DFT results

DFT (PBEsol) run on hexagonal GaFe6Ge (P-6m2) finished: softest optical mode frequency at q = 0 (negative if unstable) = 137.6 cm^-1, reflectance (589 nm) = 60.07 %, n(193 nm) = 1.824
r2SCAN meta-GGA run on rhombohedral Cd3BeS2Se2 (R3m) finished: softest optical mode frequency at q = 0 (negative if unstable) = 28.38 cm^-1